Crystal; Symmetry; System; Theory; Remark; Result
rhombohedral Sb; R-3m; (0001) surface, 3.7 Å film; GGA-PBEsol; -; surface energy 0.26 J/m2
ReMoS2Se2; C2/m; sheet, 1L nanosheet; WC; -; density of states within about 0.2 eV of the Fermi level 0.473 states/eV per atom
In3GaO6; R3; -; GGA-PBEsol; -; volume 11.9 Å³/atom
Mg3ZnO4; C2/m; -; PBE0; -; "theoretical widest gap near the Fermi level 5.532 eV; theoretical gap between filled and empty levels 5.532 eV"
(110) 3C-silicon carbide surface; F-43m; H-terminated 6.1 Å slab; PBE+D3(BJ); -; electron affinity 2.73 eV
molybdenum mononitride; P6_3/mmc; -; GGA-PBEsol; -; density of states within about 0.4 eV of the Fermi level 0.446 states/eV per atom
GeSb2Se2Te2; R3m; neutral Te vacancy (3-fold site), 28-atom cell, from the pure elements; rev-vdW-DF2; -; defect formation energy 1.52 eV
ScInN2; C2/m; neutral Sc vacancy (site 2 of 2), 24-atom cell; PW91; doubtful; "net spin moment of the cell 0.479 μB; largest spin moment on one atom 0.033 μB"